Relaxed structures from a DFT study of O on P's site at the perfect screw dislocation in InP (F-43m)

They can include metastable forms and reference structures, such as a clean host or a free molecule. Learned potentials proposed many of the starting structures, and made any amorphous part.

The defect in the dipole's cell (In288OP287, charge +1), relaxed in r2SCAN:
576
Lattice="22.1075 -20.4519 2.0873 21.4886 20.4519 -2.0897 0 0 16.707" pbc="T T T"
In 31.328 10.636 -1.032
P 14.397 9.733 -0.79
P 28.911 9.815 -0.81
In 14.39 7.174 -0.704
P 26.502 6.435 -0.634
P 21.65 9.808 -0.569
In 16.807 10.592 -0.627
In 24.06 10.678 -0.622
P 16.807 13.149 -0.578
In 26.464 14.103 -0.64
P 19.252 6.379 -0.547
In 21.657 7.253 -0.539
P 24.052 13.235 -0.534
In 19.211 14.024 -0.491
P 19.186 16.578 -0.314
In 21.584 17.464 -0.306
In 42.346 0.417 0.042
P 21.477 20.01 -0.008
P 39.953 -0.478 0.05
In 35.021 0.216 0.058
In 6.014 0.497 0.114
P 26.788 -3.778 0.398
In 14.698 -3.073 0.412
P 5.914 3.037 0.42
In 29.194 -2.894 0.468
In 37.388 3.715 0.456
P 34.964 2.784 0.613
P 12.348 -4.048 0.739
In 8.323 3.85 0.681
In 12.288 -6.566 0.818
P 8.328 6.419 0.785
P 31.645 -7.195 0.87
In 32.564 7.199 0.892
P 10.751 9.783 1.023
P 32.553 9.761 1.016
In 30.157 3.746 1.127
In 10.745 7.214 1.133
P 9.841 -7.258 1.182
P 30.163 6.326 1.161
In 34.043 -6.373 1.265
In 13.175 10.584 1.265
In 27.699 10.691 1.3
P 34.037 -3.779 1.428
P 13.227 2.893 1.377
P 15.613 6.344 1.42
P 27.7 13.254 1.409
P 11.146 -0.613 1.523
In 18.024 7.205 1.526
In 25.279 7.281 1.458
P 18.019 9.763 1.477
P 25.283 9.837 1.452
In 20.426 10.634 1.523
In 15.593 13.981 1.509
In 7.339 -2.879 1.57
P 27.746 3.018 1.55
In 15.623 3.784 1.577
P 22.873 6.41 1.555
P 20.416 13.191 1.596
In 22.823 14.065 1.576
P 4.941 -3.789 1.652
In 36.472 -3.056 1.731
P 20.493 2.969 1.72
In 22.888 3.857 1.691
In 27.888 0.489 1.833
P 22.785 16.618 1.766
P 25.484 -0.405 2.007
In 13.455 0.384 2.001
In 20.59 0.424 2.041
P 18.2 -0.464 2.103
P 36.292 -0.517 2.141
In 2.372 0.454 2.094
P 7.227 -0.358 2.181
In 38.716 0.385 2.151
P 20.799 -17.486 2.41
In 23.204 -16.6 2.417
P 23.129 -3.825 2.384
In 18.281 -3.014 2.381
In 25.532 -2.944 2.435
P 15.884 -3.896 2.525
P 38.648 2.925 2.511
In 4.715 3.875 2.526
P 23.181 -14.044 2.566
In 18.324 -13.272 2.607
In 25.59 -13.174 2.647
In 20.739 -9.825 2.613
P 20.739 -7.263 2.557
In 23.148 -6.384 2.564
P 15.909 -14.164 2.709
P 18.329 -10.708 2.666
P 25.593 -10.611 2.673
P 28.013 -7.172 2.728
In 15.894 -6.451 2.664
P 30.462 -3.742 2.721
In 11.036 -3.02 2.698
In 28.001 -9.737 2.818
P 9.549 3.124 2.842
In 33.837 3.753 2.801
In 13.487 -9.869 2.879
P 13.49 -7.313 2.919
In 30.434 -6.329 2.919
P 33.786 6.319 2.936
In 9.477 0.588 3.094
In 31.335 10.655 3.137
P 35.291 -7.309 3.333
In 8.629 -6.335 3.314
P 31.367 3.09 3.292
P 11.982 6.349 3.273
In 28.929 7.231 3.275
P 28.923 9.799 3.343
In 11.985 3.776 3.392
P 14.381 9.763 3.402
P 8.663 -3.762 3.52
P 26.509 6.422 3.527
In 14.392 7.198 3.481
In 26.461 14.094 3.528
In 32.826 -3.077 3.588
In 26.509 3.873 3.649
P 19.241 6.359 3.63
In 21.646 7.239 3.639
P 21.646 9.796 3.607
In 16.8 10.598 3.557
In 24.054 10.668 3.553
P 16.793 13.156 3.613
P 24.05 13.225 3.64
P 16.848 2.924 3.714
In 19.2 14.031 3.694
P 37.705 -3.919 3.779
In 3.699 -2.951 3.789
P 24.115 2.999 3.784
In 19.256 3.803 3.781
In 40.096 -3.022 3.883
P 19.166 16.586 3.885
In 21.567 17.472 3.886
P 21.833 -0.442 4.121
P 28.923 -0.425 4.081
In 16.891 0.386 4.128
In 24.217 0.454 4.057
In 31.102 0.761 4.103
P 14.454 -0.487 4.246
P 40.003 -0.474 4.173
P 3.521 -0.417 4.177
In 42.393 0.419 4.196
P 21.45 20.017 4.203
In 35.306 0.406 4.343
In 5.896 0.454 4.258
In 21.9 -2.987 4.447
P 24.421 -17.452 4.486
In 19.573 -16.646 4.521
P 19.503 -3.872 4.475
In 19.524 -6.427 4.64
P 26.74 -3.792 4.589
In 14.632 -3.033 4.586
P 5.939 3.017 4.6
P 19.552 -14.091 4.68
P 26.801 -14.021 4.741
In 21.962 -13.212 4.66
P 21.956 -10.654 4.706
In 24.366 -9.783 4.748
P 17.12 -7.304 4.735
P 24.359 -7.222 4.677
In 29.155 -2.965 4.723
In 37.453 3.79 4.653
In 14.716 -13.289 4.83
In 17.122 -9.86 4.767
In 26.767 -6.356 4.782
P 35.043 2.91 4.847
In 29.209 -13.171 4.928
P 14.716 -10.736 4.923
P 29.209 -10.614 4.923
P 12.193 -3.782 4.887
P 33.014 -0.666 4.864
In 8.323 3.963 4.904
In 12.232 -6.377 4.985
P 8.314 6.497 4.978
P 31.638 -7.251 5.052
In 32.568 7.213 5.07
In 31.63 -9.814 5.16
P 10.751 9.791 5.209
P 32.553 9.774 5.185
In 10.753 7.227 5.311
P 9.835 -7.23 5.359
In 34.086 -6.577 5.435
P 30.131 6.449 5.379
In 30.075 3.919 5.465
In 13.171 10.594 5.487
In 27.693 10.677 5.455
P 34.145 -4.053 5.554
P 13.211 2.831 5.591
P 15.605 6.322 5.598
In 25.282 7.268 5.628
P 25.28 9.824 5.621
P 27.685 13.235 5.579
In 7.362 -2.924 5.721
P 22.876 6.4 5.725
In 18.018 7.192 5.704
P 18.019 9.753 5.652
In 20.428 10.63 5.699
In 15.578 13.988 5.703
In 22.831 14.068 5.749
P 4.949 -3.804 5.822
P 27.695 3.028 5.756
In 15.611 3.754 5.767
P 20.423 13.189 5.769
In 36.503 -3.084 5.876
P 20.496 2.964 5.888
In 22.894 3.846 5.864
P 22.802 16.624 5.937
In 9.451 0.552 6.049
In 27.682 0.492 6.125
P 18.202 -0.478 6.192
P 25.327 -0.419 6.214
In 20.587 0.416 6.164
P 36.566 -0.547 6.297
P 7.111 -0.417 6.311
In 38.902 0.398 6.328
In 2.36 0.452 6.317
In 13.353 0.347 6.434
In 18.27 -3.023 6.536
P 20.801 -17.488 6.582
In 23.204 -16.606 6.588
P 23.099 -3.836 6.572
In 25.495 -2.953 6.631
P 23.181 -14.051 6.74
P 20.729 -7.262 6.742
In 23.135 -6.391 6.75
P 15.874 -3.908 6.654
P 38.69 2.928 6.688
In 4.711 3.874 6.678
In 18.343 -13.244 6.787
In 25.589 -13.18 6.825
P 25.58 -10.623 6.849
In 20.741 -9.819 6.796
In 15.894 -6.462 6.821
P 15.932 -14.11 6.902
P 18.332 -10.688 6.852
P 27.983 -7.214 6.9
P 30.417 -3.829 6.893
In 13.486 -9.864 7.015
In 27.993 -9.774 6.991
P 13.481 -7.308 7.014
P 9.539 2.989 6.973
In 33.739 3.776 7.011
In 30.401 -6.391 7.091
In 11.042 -3.129 7.13
P 32.977 -0.676 7.092
P 33.771 6.341 7.122
In 31.329 10.645 7.318
P 11.968 6.346 7.449
In 8.609 -6.358 7.501
In 32.84 -3.193 7.54
P 31.323 2.959 7.462
In 11.938 3.778 7.546
In 28.885 7.309 7.487
P 28.901 9.853 7.529
P 35.27 -7.299 7.599
P 11.149 -0.613 7.612
P 14.393 9.737 7.586
P 8.614 -3.8 7.731
P 26.49 6.432 7.715
In 14.389 7.176 7.66
In 16.806 10.591 7.733
In 24.066 10.672 7.727
In 26.469 14.097 7.705
P 19.258 6.372 7.807
In 21.665 7.243 7.815
P 21.657 9.8 7.782
P 16.803 13.148 7.785
P 24.057 13.229 7.816
P 16.888 2.935 7.896
In 26.489 3.882 7.863
In 19.207 14.025 7.868
P 37.655 -3.91 7.991
In 3.717 -2.938 7.959
P 24.094 3.002 7.977
In 19.285 3.819 7.959
P 19.177 16.579 8.049
In 40.053 -3.021 8.081
In 21.576 17.464 8.055
P 28.858 -0.441 8.21
P 21.737 -0.442 8.314
In 35.159 0.33 8.266
In 17.108 0.406 8.299
In 24.114 0.457 8.27
P 14.774 -0.531 8.396
P 39.963 -0.48 8.445
P 3.606 -0.4 8.363
In 42.354 0.414 8.42
P 21.463 20.008 8.378
In 6.01 0.497 8.474
In 31.183 0.548 8.453
In 21.869 -2.986 8.629
P 24.414 -17.449 8.666
In 19.599 -16.631 8.703
P 19.47 -3.867 8.652
In 21.972 -13.21 8.837
In 19.507 -6.423 8.822
P 26.721 -3.814 8.761
In 14.702 -3.072 8.764
P 5.914 3.038 8.778
In 37.413 3.757 8.803
P 19.565 -14.081 8.856
P 26.803 -14.02 8.92
P 21.959 -10.655 8.883
In 17.108 -9.85 8.95
In 24.367 -9.787 8.928
P 17.099 -7.291 8.917
P 24.354 -7.231 8.856
In 29.119 -2.935 8.865
In 14.701 -13.258 9.015
In 26.761 -6.369 8.958
P 35.005 2.838 8.973
In 8.323 3.853 9.038
In 29.206 -13.149 9.14
P 14.691 -10.696 9.102
P 29.212 -10.594 9.114
P 12.351 -4.045 9.091
P 8.329 6.422 9.143
P 31.629 -7.226 9.236
In 12.291 -6.562 9.17
In 31.639 -9.794 9.347
In 32.558 7.237 9.254
P 10.752 9.788 9.387
P 32.557 9.794 9.371
P 9.843 -7.25 9.531
P 30.119 6.491 9.541
In 10.747 7.219 9.492
In 34.022 -6.381 9.638
In 30.112 3.96 9.554
In 13.167 10.616 9.635
P 13.231 2.893 9.733
In 27.698 10.702 9.659
P 33.964 -3.79 9.784
P 15.619 6.342 9.777
In 25.284 7.283 9.818
P 18.025 9.76 9.831
P 25.286 9.839 9.805
P 27.703 13.262 9.762
In 7.342 -2.88 9.922
P 11.151 -0.611 9.876
P 27.735 3.018 9.921
In 15.629 3.781 9.933
P 22.88 6.407 9.912
In 18.03 7.202 9.88
In 20.434 10.63 9.875
P 20.423 13.187 9.947
In 15.582 14.006 9.859
In 22.829 14.061 9.926
P 4.946 -3.794 10.002
In 36.402 -3.032 10.058
P 20.498 2.966 10.081
In 22.894 3.852 10.063
P 22.79 16.613 10.117
In 27.662 0.458 10.27
P 25.302 -0.421 10.384
In 13.463 0.384 10.355
In 20.588 0.423 10.415
P 18.199 -0.465 10.464
P 36.181 -0.498 10.474
P 7.232 -0.358 10.535
In 38.633 0.375 10.517
In 2.36 0.453 10.463
P 23.093 -3.839 10.743
In 18.282 -3.014 10.739
P 20.807 -17.487 10.768
In 23.209 -16.601 10.774
In 25.488 -2.951 10.801
P 23.182 -14.046 10.922
P 20.728 -7.267 10.914
In 23.134 -6.392 10.925
P 15.885 -3.891 10.88
P 38.646 2.922 10.855
In 4.715 3.88 10.883
In 18.335 -13.258 10.96
In 25.59 -13.176 11.003
P 18.33 -10.699 11.021
P 25.589 -10.615 11.029
In 20.739 -9.824 10.97
In 15.897 -6.446 11.02
P 15.923 -14.134 11.061
P 27.997 -7.181 11.081
P 30.417 -3.759 11.055
In 11.041 -3.018 11.052
In 33.785 3.787 11.146
In 13.492 -9.853 11.235
In 27.996 -9.741 11.173
P 9.552 3.126 11.196
P 13.493 -7.3 11.274
In 30.413 -6.33 11.271
In 31.247 0.602 11.29
P 33.793 6.35 11.283
In 9.482 0.589 11.445
In 31.339 10.671 11.499
P 31.346 3.131 11.598
P 11.985 6.352 11.628
P 35.272 -7.269 11.72
In 8.634 -6.331 11.667
In 11.987 3.778 11.746
In 28.913 7.29 11.685
P 28.917 9.846 11.72
In 14.394 7.203 11.832
P 14.386 9.77 11.753
P 8.667 -3.758 11.872
In 32.735 -2.944 11.919
P 26.506 6.437 11.896
In 16.803 10.608 11.905
In 24.06 10.669 11.909
In 26.466 14.091 11.887
In 26.528 3.882 12.01
P 19.247 6.359 11.985
In 21.653 7.239 11.995
P 21.652 9.795 11.961
P 16.794 13.168 11.955
P 24.055 13.224 11.993
In 19.203 14.034 12.04
P 37.666 -3.89 12.11
In 3.704 -2.956 12.14
P 16.853 2.922 12.07
In 19.261 3.802 12.141
In 40.063 -3.013 12.233
P 24.129 3.008 12.16
P 19.163 16.59 12.221
In 21.566 17.471 12.23
P 29.011 -0.325 12.329
P 3.527 -0.421 12.532
P 21.822 -0.437 12.511
In 16.896 0.385 12.491
In 24.199 0.466 12.484
P 21.444 20.017 12.541
P 14.458 -0.485 12.604
P 39.917 -0.469 12.555
In 42.329 0.416 12.565
In 5.9 0.455 12.61
In 35.034 0.342 12.709
P 24.42 -17.45 12.846
P 19.501 -3.869 12.836
In 21.897 -2.983 12.814
In 19.57 -16.65 12.872
P 26.745 -3.773 12.935
In 14.636 -3.03 12.943
P 19.554 -14.092 13.033
In 21.964 -13.21 13.016
P 24.37 -7.213 13.032
In 19.525 -6.423 13
In 29.13 -2.83 13.005
P 32.653 -0.549 13.02
P 5.942 3.02 12.954
In 37.433 3.773 12.987
P 26.805 -14.014 13.098
P 21.961 -10.65 13.061
In 17.127 -9.853 13.124
In 24.371 -9.774 13.104
P 17.122 -7.298 13.092
In 26.779 -6.333 13.138
In 14.721 -13.274 13.184
P 12.196 -3.776 13.243
P 35.03 2.891 13.152
In 29.213 -13.157 13.285
P 14.722 -10.722 13.278
P 29.218 -10.596 13.278
In 12.236 -6.368 13.342
In 8.325 3.969 13.257
P 8.318 6.504 13.331
P 31.65 -7.212 13.401
In 32.566 7.219 13.418
In 31.637 -9.779 13.517
P 32.558 9.78 13.542
P 10.755 9.806 13.558
P 9.838 -7.216 13.717
In 30.151 3.87 13.746
P 30.146 6.424 13.738
In 10.755 7.239 13.662
In 34.07 -6.445 13.807
In 13.172 10.618 13.825
In 27.693 10.684 13.839
P 34.084 -3.893 13.92
P 13.211 2.83 13.943
P 15.608 6.32 13.945
P 27.684 13.241 13.948
In 25.283 7.277 13.991
P 18.021 9.757 13.999
P 25.28 9.832 13.984
In 20.43 10.633 14.048
In 15.588 14.002 14.048
In 7.366 -2.924 14.073
P 27.752 3.044 14.108
In 15.61 3.754 14.118
P 22.877 6.408 14.088
In 18.018 7.197 14.053
P 20.425 13.192 14.116
In 22.833 14.069 14.1
P 4.954 -3.807 14.175
In 36.48 -3.06 14.218
In 22.897 3.855 14.226
P 20.5 2.968 14.251
P 22.804 16.624 14.281
In 27.853 0.502 14.442
In 9.455 0.553 14.398
In 20.591 0.422 14.55
P 18.206 -0.474 14.561
P 25.456 -0.386 14.585
P 36.364 -0.534 14.679
P 7.116 -0.417 14.661
In 38.746 0.382 14.702
In 2.356 0.454 14.661
In 13.35 0.346 14.788
P 20.79 -17.487 14.94
In 23.197 -16.604 14.945
P 23.125 -3.819 14.931
In 18.272 -3.018 14.898
P 15.877 -3.905 15.013
In 25.524 -2.926 14.982
P 38.657 2.921 15.039
In 4.711 3.879 15.03
P 23.187 -14.044 15.096
In 18.34 -13.247 15.139
P 20.743 -7.254 15.098
In 23.15 -6.377 15.104
P 15.931 -14.12 15.249
In 25.596 -13.162 15.18
P 18.338 -10.689 15.206
P 25.603 -10.599 15.203
In 20.747 -9.814 15.15
P 28.041 -7.154 15.247
In 15.896 -6.459 15.178
P 30.53 -3.683 15.199
In 28.018 -9.726 15.342
P 9.54 2.989 15.324
In 33.814 3.785 15.298
In 13.49 -9.861 15.371
P 13.483 -7.305 15.371
In 30.462 -6.27 15.431
In 31.584 0.267 15.416
In 11.041 -3.128 15.485
P 33.787 6.339 15.465
P 31.446 2.844 15.702
P 11.969 6.346 15.797
In 28.919 7.261 15.849
P 35.277 -7.271 15.927
In 8.609 -6.356 15.862
In 11.937 3.779 15.896
In 32.935 -2.883 15.971
P 11.146 -0.612 15.967
P 8.613 -3.798 16.088
P 16.882 2.937 16.249
In 26.505 3.885 16.176
P 37.664 -3.896 16.323
In 3.719 -2.938 16.308
P 24.114 3.003 16.33
In 19.277 3.827 16.31
In 40.064 -3.022 16.422
O 33.142 -0.769 16.413
P 29.249 -0.38 16.5
In 24.202 0.457 16.63
P 3.612 -0.4 16.703
P 21.803 -0.427 16.676
In 17.097 0.409 16.656
P 14.767 -0.532 16.752
P 24.413 -17.447 17.019
P 19.487 -3.859 17.008
In 21.888 -2.975 16.984
In 19.575 -16.641 17.057
P 19.559 -14.087 17.209
In 21.968 -13.208 17.19
P 21.969 -10.649 17.236
P 24.385 -7.211 17.206
In 19.515 -6.416 17.175
P 26.807 -14.013 17.272
In 17.114 -9.848 17.302
In 24.378 -9.772 17.279
P 17.106 -7.288 17.271
In 26.798 -6.341 17.303
In 14.714 -13.26 17.364
In 29.209 -13.138 17.49
P 14.697 -10.698 17.455
P 29.22 -10.579 17.464
In 31.644 -9.772 17.693
